First-principles data

formula	space group	functional	remark	energy relative to the P21/c phase [meV/atom]
tetragonal HfO₂	-	SevenNet-l3i5 (machine-learned potential)	-	54.91
cubic WO₃ (tungsten oxide)	Pm3̄m, #221	TPSS	doubtful: it includes the strain energy of another functional's geometry	21.10